Simulation summary

According to PBEsol, Pd substituting for Pt (site 3 of 3) in La4Pt3Cu [Pmm2] (1 in 12) has a density of states within about 0.4 eV of the Fermi level of 0.795 states/eV per atom.
According to WC, a Cd atom occupying a Zn lattice site (Cd<sub>Zn</sub>) in Pd<sub>2</sub>TiZn [#139] (x_Cd = 20%) (remark: doubtful: the average over energy may be far from the value at the Fermi level itself, and can even change the other way) has a density of states within about 0.4 eV of the Fermi level of 0.769 states/eV per atom.
According to PBEsol, a Si atom occupying an As lattice site (Si<sub>As</sub>) (next to 3 Au and 6 Ca) in AsAuCa [#157] (1 out of 9) has a density of states within about 0.4 eV of the Fermi level of 0.212 states/eV per atom.
According to OFR2, RhSn<sub>2</sub> [#225] has a density of states within about 0.4 eV of the Fermi level of 0.396 states/eV per atom.
According to MS-PBEl, a Sn atom occupying a Ge lattice site (Sn<sub>Ge</sub>) (4-fold site) in Ge<sub>3</sub>La<sub>2</sub>Rh<sub>4</sub>Zn [#21] (1 out of 9) has a density of states within about 0.4 eV of the Fermi level of 0.588 states/eV per atom.
According to BLYP, OZr<sub>3</sub> [#182] has a density of states within about 0.4 eV of the Fermi level of 0.731 states/eV per atom.
At the r2SCAN level, Cd substituting for Al in CoPt2Al [P4/mmm] (1 in 8) shows a density of states within about 0.4 eV of the Fermi level of 0.442 states/eV per atom, a spin polarisation near the Fermi level of -52.10 %, a net spin moment of the cell of 16.58 μB and a largest spin moment on one atom of 2.038 μB.
According to r2SCAN, MoTa<sub>5</sub> [#65] has a density of states within about 0.4 eV of the Fermi level of 1.115 states/eV per atom.
According to PBEsol, Ag substituting for Zn in BaYZn2Ge2 [P63/mmc] (1 in 12) has a density of states within about 0.4 eV of the Fermi level of 0.519 states/eV per atom.
At the optB88-vdW level, a neutral Al vacancy defect (Vac<sub>Al</sub>) (site 3 of 3) in Al<sub>8</sub>NiZr<sub>2</sub> [#123] (supercell size: 44 atoms) shows a density of states within about 0.4 eV of the Fermi level of 0.373 states/eV per atom.
According to rVV10, an I atom occupying a Se lattice site (I<sub>Se</sub>) in MoNbS<sub>3</sub>Se [#1] (1 out of 6) has a density of states within about 0.4 eV of the Fermi level of 0.526 states/eV per atom.
At the PBEsol level, a neutral N interstitial defect (N<sub>i</sub>) in Ag<sub>4</sub>Cu [#12] (supercell size: 30 atoms) (remark: doubtful: it relaxed to a cell whose proportions differ from the given one's by over 8%) shows a density of states within about 0.4 eV of the Fermi level of 0.268 states/eV per atom.